Calculated properties

PBEsol run on ordered Al₀.₇₅In₁.₂₅O₃ (No. 44) (remark: doubtful: the cell and its end members may not have kept one structure) finished: Al₂O₃–In₂O₃ mixing energy (P63/mmc endmembers as reference) = 126.1 meV/atom